Calculated properties

V_In with 2 added H near the a-HfO2/a-In2O3 interface, 0.8 Å into the a-In2O3 from interface 1 by HSE06 hybrid DFT (remark: one site in one model; the carrier is trapped on other atoms nearby; not checked against measurements) → energy required to remove 2 H as free atoms, with the charge staying at 0 9.03 eV
unpassivated In0.5Ga0.5As(110) surface, etch step *AsH + HCl(g) → Cl (on 1 In) + *AsH-H (HCl splitting its H-Cl bond; once the site has reacted with 1 HCl), 1.46 nm² slab model by HSE06-D3(BJ)//r2SCAN+rVV10 (remark: its k-points omit Γ, so the gap may be too wide; the alloy is an ordered stand-in) → computed band gap of the thin slab before the reaction step, including surface states 2.02 eV, HOMO level of the slab before the etch step (E_vac = 0) -5.85 eV, energy of the lowest unoccupied state of the initial slab, referenced to vacuum -3.83 eV, computed transition-state bandgap of the thin slab with surface states 2.01 eV, computed band gap of the thin slab with adsorbed products, including surface states 1.97 eV
nickel monosilicide (space group Pnma), vacancy-mediated Ca diffusion, substitutional on the Si site, paired with a Si vacancy, b < a < c setting, chemical potentials limited by the elemental phases or spontaneous vacancy formation, competing compounds neglected by optB86b-vdW on r2SCAN geometries (remark: the same calculation in r2SCAN missed its lab check; an upper bound; diffusion in real samples may be far faster) → Q with thermal equilibrium vacancies (Ni-rich limit) 1.57 eV, Q with thermal equilibrium vacancies (Si-rich limit) 2.55 eV
CH3CHI on Cl-precovered Mo(110) (8.9 Cl/nm²), lateral cell area: 1.12 nm² by optB88-vdW//rev-vdW-DF2 (remark: the same calculation in rev-vdW-DF2 missed its lab check on clean surfaces; the layer rearranges into a higher form than its reference, and a lower one may exist) → energy of formation from CH4(g), HI(g) and H2(g) 2.47 eV
rupture of the silicon–carbon bond of the low-k organosilicate model compound Si(OH)3-CH3 by the HF2⁻ anion in an aqueous medium, microsolvated by 6 extra waters, 1 mol/L etchant, associative route, not the most favorable path found by PBE0-D3(BJ)/SMD//B3LYP-D4 (remark: this method missed its lab check) → overall free-energy barrier ΔG‡ (25 °C, largest climb from the reactants or any earlier minimum) 156.4 kJ mol⁻¹
S substituting for one Ti atom at a depth of 2.2 Å in Ti(0001) by r2SCAN+rVV10 on rescaled rev-vdW-DF2 geometries (remark: the same calculation in rev-vdW-DF2 missed its lab check on pure metals; magnetic, but relaxed without spin; a whole plane shifted sideways, so it may depend on the slab's size) → substitution energy of S for Ti (S referenced to gas-phase H2S minus H2, Ti to solid Ti) -1.80 eV, seg. energy (ref. like site at depth 4.5 Å, negative favors this site) -0.45 eV
aqueous acid hydrolysis (H3O⁺) of the Si-O bond joining Si(OH)3 and OSi(CH3)3 in a silylated-oxide or low-k-film cluster model, 3 additional explicit H₂O, etchant at 1 mol L⁻¹, associative reaction path by ωB97M-V/SMD//B3LYP-D4 (remark: this method missed its lab check; in ωB97M-V/SMD it lies below a neighboring minimum, so is no barrier from that side; probably too high, as the hydronium must stay beside the bond) → ΔG_TS1 vs. isolated reactants (Si–O bond making plus 2 H transfers, T = 25 °C) 80.6 kJ mol⁻¹
amorphous InZnO_x (In/Zn = 2/1), In atom (bonded to 5 O at 2.12 to 2.22 Å), melt-quench model no. 4, without defects by r2SCAN with semicore states (remark: such values missed their lab check, which had only other elements; a learned potential made the glass) → C_Q (e²qQ/h) of ¹¹⁵In 274 MHz
single Rh_Al defect 5.8 Å beneath the Al-terminated RuAl(100) surface by r2SCAN+rVV10 on rescaled rev-vdW-DF2 geometries (remark: the same calculation in rev-vdW-DF2 missed its lab check on pure metals) → energy to replace one aluminum atom with rhodium using the elemental solids as reservoirs 2.38 eV
interstitial O near the SiO2/Si0.75Ge0.25(110) interface, with the Si0.75Ge0.25 strained to Si, 8.7 Å into the Si0.75Ge0.25 from interface 1, bonded to 2 Si at charge 0, Fermi level at the VBM of Si0.75Ge0.25, against O2 molecules by HISS (remark: one site in one model; not checked against measurements) → defect formation energy in charge state 0 -2.61 eV
gaseous Si(NHSiMe3), name: (trimethylsilylamido)silicon by binary-encounter-Bethe (BEB) theory on G0W0 levels//ωB97X-D3(BJ) (remark: not checked against measurements) → electron-impact ionisation rate coefficient for Maxwellian electrons at kT = 2 eV 1.3e-15 m³/s, electron-impact ionisation rate coefficient for Maxwellian electrons at kT = 3 eV 7e-15 m³/s, electron-impact ionisation rate coefficient for Maxwellian electrons at kT = 5 eV 3.5e-14 m³/s, electron-impact ionisation rate coefficient for Maxwellian electrons at kT = 10 eV 1.6e-13 m³/s
c-silicon, (Al(Si) + Te(Si)) complex, charge 0, spin 1/2, about C3v symmetry, nucleus: Si with 4 Si at 2.35 to 2.36 Å, 3.64 Å from the atom with the most spin, mean of 6 alike by PBEsol on HSE06 geometries (remark: the cell is far too small for this state; the isotropic part lacks core polarization) → isotropic hyperfine constant a(²⁹Si) -8.80 MHz, anisotropic part b of the silicon-29 hyperfine interaction (where A∥ = a + 2b) -0.38 MHz
6-layer stack of BN in Ab Ca Ab Ca Ab Bc stacking, stacking listed bottom to top, anions in uppercase by r2SCAN+rVV10 (remark: not checked against measurements) → average electrostatic potential at the atoms of layer 5 relative to those of layer 4 (layers numbered from the bottom) 118.7 mV, transferred electron density Δn from layer 4 (lower) to layer 5 (upper) -3.25 ×10¹² cm⁻², average electrostatic potential at the atoms of layer 6 relative to those of layer 5 (layers numbered from the bottom) 93.9 mV, transferred electron density Δn from layer 5 (lower) to layer 6 (upper) -2.95 ×10¹² cm⁻²
orthorhombic antimony(III) selenide (space group Pnma), Ge(Se), 4c site, 3 Sb neighbors, mean distance 2.87 Å, chemical potentials giving the lowest formation energy: Δμ(Ge) = 0 eV, Δμ(Se) = -0.48 eV (elemental references) by r2SCAN+rVV10 with HSE06 band edges (remark: not checked against measurements) → charge-state +4 formation energy (E_F at the VB maximum) -1.05 eV, charge-state +3 formation energy (E_F at the VB maximum) -0.29 eV, charge-state +2 formation energy (E_F at the VB maximum) -0.07 eV, charge-state +1 formation energy (E_F at the VB maximum) 0.83 eV, charge-state 0 formation energy (E_F at the VB maximum) 1.11 eV, charge-state -1 formation energy (E_F at the VB maximum) 2.26 eV
4H-silicon carbide, (Be(Si) + P(C)) complex, 4H polytype, charge -1, on the Si site with 4 C at 1.89 to 1.90 Å and the C site with 4 Si at 1.89 Å, atom: P with 1 Be at 2.05 Å and 3 Si at 2.14 Å, part of the defect by PBEsol ΔSCF on r2SCAN geometries (remark: such values missed their lab check, which had only other elements) → P 2p core-level shift with respect to P_Si in the +1 charge state -4.22 eV
the aqueous cleavage of the Si-Ge bond of Si(OH)2F-GeH3 (a cluster model of SiGe) by HF, 3 further explicit waters, etchant at 1 mol/L, associative path by r2SCAN-D4/SMD//B3LYP-D4 (remark: this method missed its lab check) → ΔG of the reactant complex vs. separated reactants (25 °C) 10.6 kJ mol⁻¹, ΔG_TS1 vs. isolated reactants (Si–F bond making plus 2 H transfers, T = 25 °C) 31.2 kJ mol⁻¹, Gibbs free energy of the first intermediate (adduct) relative to the separated reactants at 25 °C 18.4 kJ mol⁻¹, Gibbs free energy of TS2 (Si–Ge bond cleavage) relative to the separated reactants at 25 °C 56.2 kJ mol⁻¹, ΔG of the second intermediate vs. separated reactants (bond broken, new group bound to the center, 25 °C) 31.4 kJ mol⁻¹, relative Gibbs energy of the post-reaction complex (25 °C, separated reactants as zero) -96.5 kJ mol⁻¹
gas-phase ion-pair formation e⁻ + CoCp(N2) → CoCp⁻ + N2⁺ + e⁻ by CCSD(T)//ωB97X-D3(BJ) (remark: not checked against measurements; some of this molecule's thresholds have a large triples correction; a structure keeps a stray imaginary mode) → thermodynamic threshold energy at 0 K 15.84 eV
missing nitrogen atom near the interface of Al0.5Ga0.5N coherently grown on GaN(0001), 1.6 Å into the GaN from interface 1, the Ga face, (0001), of GaN against Al0.5Ga0.5N, total charge +2, reaction: H in the N vacancy → the vacancy + H on a nearby anion by r2SCAN + transition-state theory with a kT/h prefactor (remark: one path at one site in one model; not checked against measurements) → log₁₀ of the forward reaction rate (s⁻¹) including zero-point energy at 125 °C -16.1, log₁₀ of the forward reaction rate (s⁻¹) including zero-point energy at 400 °C -4.0, log10 of the backward rate constant in s⁻¹, including ZPE correction, at 125 °C 3.5, log10 of the backward rate constant in s⁻¹, including ZPE correction, at 400 °C 7.6
wurtzite ZnO (space group P63mc), Be migration by the vacancy mechanism, path: the lowest for long-range travel, on Zn's site, paired with a vacancy of Zn, charge -2 by HSE06 hybrid DFT (remark: not checked against measurements) → migration barrier 1.58 eV
ScCp2Cl adsorbed on Al/Sc-terminated Al3Sc(111) precovered with 6.9 CH3 per nm², 2.03 nm² cell by rev-vdW-DF2 (remark: this method missed its lab check on clean surfaces) → surface binding energy of the adsorbate, E_b (negative if bound) -0.77 eV
MeOH adsorbed on amorphous Ta2O5 with 4.7 OH per nm², molecularly adsorbed at 0.79 per nm² by r2SCAN+rVV10 (remark: not checked against measurements; one small patch, and a learned potential made the glass; the surface is metastable, as it has a lower form) → adsorption energy, negative when adsorption is favourable -1.04 eV
alpha-quartz silicon dioxide, (N(O) + Li(i)) complex, charge -1, spin 1/2, about C1 symmetry, nucleus: O with 2 Si at 1.60 to 1.66 Å, 1.66 Å from the atom with the most spin by HSE06 hybrid DFT (remark: this charge is never the stable one) → ¹⁷O principal hyperfine coupling constant (smallest in magnitude) -71.0 MHz, intermediate-magnitude principal value of the ¹⁷O hyperfine tensor -71.4 MHz, ¹⁷O HFC principal value A_ii (greatest in magnitude) -80.9 MHz, core spin-polarisation contribution to A_iso(¹⁷O) 0.96 MHz
wurtzite GaN (space group P63mc), Be on Ga's site next to Mn on Ga's site, charge +1, spin 1, about Cs symmetry, nucleus: Mn with 4 N at 1.72 to 1.84 Å, part of the defect and with the most spin by HSE06 hybrid DFT → N↑ − N↓ in the atom's Voronoi cell 2.204 electrons, s-projected spin magnetization within the atom's PAW sphere 0.015 electrons, l = 1 component of the spin population in the atom's PAW sphere -0.005 electrons, d-orbital spin population in the atom's PAW sphere 2.163 electrons
amorphous GaZnO_x (Ga/Zn = 5/1), O atom (bonded to 2 Ga and 1 Zn; 3.23 Å from the defect) at an O vacancy (charge +2; the missing O was bonded to 3 Ga; nearest metals Ga at 1.7 Å, Ga at 2.4 Å, Ga at 2.7 Å, Ga at 2.9 Å and Ga at 3.2 Å) by r2SCAN meta-GGA (remark: such values missed their lab check; a learned potential made the glass) → C_Q(¹⁷O) 5.29 MHz, asymmetry parameter η of the electric field gradient tensor 0.41
amorphous In-Ga oxide (In:Ga = 1:5), O atom (bonded to 1 In and 2 Ga at 1.83 to 2.13 Å), defect-free, quenched sample 6 by r2SCAN with semicore states (remark: such values missed their lab check; a learned potential made the glass) → C_Q(¹⁷O) 6.13 MHz
amorphous Ga2O3, metal with a share of the trapped electrons at an O vacancy holding one H (charge -1; with two electrons trapped on metals) by LAK on r2SCAN geometries (remark: such values missed their lab check; a learned potential made the glass; some sites aren't minima in HSE06; some sites include a lasting rearrangement of the glass) → average absolute C_Q of ⁷¹Ga, 4 sites with 3 O and 1 H neighbours 29.4 MHz, mean ⁷¹Ga quadrupolar coupling strength C_Q (magnitude) over 8 sites bonded to 4 O 24.5 MHz
OH-terminated α-Al2O3(0001) with a bridging-OH coverage of 15.3 per nm², reaction Co(CO)3(NO) → Co(CO)2(NO)* + CO (neutral ligand's displacement), lateral cell area of 1.37 nm² by transition-state theory on r2SCAN+rVV10 (remark: not checked against measurements) → log10 of the reaction rate per free site in s⁻¹ from the gas at 1 Torr and 100 °C -11.1, log10 of the reaction rate per free site in s⁻¹ from the gas at 1 Torr and 200 °C -8.4, log10 of the reaction rate per free site in s⁻¹ from the gas at 1 Torr and 300 °C -6.6, log10 of the reaction rate per free site in s⁻¹ from the gas at 1 Torr and 400 °C -5.3, common logarithm of the rate constant in s⁻¹ for the adsorbed reactant to cross the barrier at 100 °C -5.2, common logarithm of the rate constant in s⁻¹ for the adsorbed reactant to cross the barrier at 200 °C -1.3
amorphous InGaO_x (In/Ga = 3/1), In atom (bonded to 5 O and 1 H; to 6 O without the defect; 2.36 Å from the defect) (the lower in coupling of 2 such) at an O vacancy holding two H (charge +2; as one H on metal and a hydroxyl; the missing O was bonded to 2 In and 2 Ga; nearest metals Ga at 1.8 Å, In at 2.4 Å, Ga at 2.4 Å, In at 2.4 Å and Ga at 3.4 Å) by HSE06 on r2SCAN geometries (remark: such values missed their lab check, which had only other elements; a learned potential made the glass) → C_Q (e²qQ/h) of ¹¹⁵In -292 MHz
amorphous In-Ga-Zn-O (In:Ga:Zn = 1:1:4), Zn atom (bonded to 4 O; 3.80 Å from the defect) at an O vacancy holding one H (charge +1; as H on metal; the missing O was bonded to 1 In, 1 Ga and 2 Zn; nearest metals Ga at 1.8 Å, Zn at 2.0 Å, In at 2.5 Å, Zn at 2.6 Å and Ga at 3.2 Å) by r2SCAN meta-GGA (remark: not checked against measurements; a learned potential made the glass; without the cell's charged background, about 0.2 eV higher per unit of positive charge; with the core hole its sign may differ) → initial-state chemical shift of the Zn 1s binding energy from its mean in the defect-free film 0.21 eV, Zn 1s BE shift (initial state only, same atom, defective minus pristine) 0.00 eV
clean (111) surface of Al, reaction CoCp2 → Co(C5H5)* + C5H5* (dissociative adsorption), lateral cell area of 1.10 nm² by rev-vdW-DF2//r2SCAN+rVV10 (remark: r2SCAN+rVV10 missed its lab check on barriers; a higher saddle may lie on the way; the saddle covers only a later part of the step) → activation barrier relative to the adsorbed state 0.90 eV, apparent activation energy (TS relative to the separated reactants) 0.08 eV
tungsten carbide (space group P-6m2), WC prototype, isotropic in-plane tensile strain in (10-10), out-of-plane dimension relaxed by r2SCAN meta-GGA (remark: past the first instability in r2SCAN) → elastic strain energy per atom under a biaxial strain of 12% 650.7 meV per atom, elastic strain energy per atom under a biaxial strain of 14% 837.4 meV per atom, elastic strain energy per atom under a biaxial strain of 16% 1031.2 meV per atom, elastic strain energy per atom under a biaxial strain of 17% 1128.3 meV per atom, elastic strain energy per atom under a biaxial strain of 18% 1222.4 meV per atom
clean InP(110) slab, Cl atom (bonded to In of the surface) of reacted SiHCl3 (split into Cl2HSi (on P) and Cl (on In)), areal coverage of 0.68 per square nanometer by PBEsol ΔSCF on r2SCAN+rVV10 geometries (remark: not checked against measurements; other products may be lower) → Cl 2p3/2 XPS chemical shift referenced to the Cl atom bonded to Si in the free SiHCl3 molecule -3.95 eV